clean GaN(10-10) surface, surface N atom (bonded to 3 Ga, and to Al of the adsorbate; 0.1 Å above the adsorbate-free surface's top heavy atom) beside reacted AlMe2(OiPr) (split into C4H10AlO (on Ga and N) and CH3 (on Ga)), θ = 1.01 nm⁻² by r²SCAN+rVV10 (remark: other products may be lower) → shortest bond length N-Ga 1.89 Å, longest bond length N-Ga 2.01 Å, bond length N-Al (to the adsorbate) 2.13 Å